DFT results

formula & symmetry & system & method & result \\
\hline
KSbI$_4$ & C2/m & -0.75% biaxial strain parallel to (100) & rev-vdW-DF2 & energy difference ΔE with respect to the unstrained lattice 0.327 meV per atom; mean biaxial stress (tension positive) -0.160 GPa \\
Fr2AsOF5 & I4mm & -2.4% uniaxial strain along [110], other dimensions held & r2SCAN+D4 & energy difference ΔE with respect to the unstrained lattice 1.066 meV per atom; uniaxial stress (tension positive) -0.670 GPa \\
CuPt-ordered InAs$_{0.5}$Sb$_{0.5}$ & - & - & r2SCAN+D3(BJ) & volume 31.3 Å^3/atom \\
ordered Ba$_{0.5}$Sr$_{0.5}$ZrO$_3$ & Amm2 & -2% biaxial strain parallel to (100) & HSE06@PBE & theoretical band gap E$_g$ 5.09 eV \\
Al$_2$InSb$_3$ & Imm2 & - & PBEsol & volume 31.0 Å^3/atom \\
CSe2 & Cmce & at 3 GPa & rVV10 & volume 23.3 Å^3/atom \\
MgNaSbCl$_6$ & P312 & - & PBEsol & volume 25.6 Å^3/atom \\
NbCo2 & P63/mmc & -1% uniaxial strain along [0001] & AM05 & total magnetic moment per atom 0.27 μB/atom \\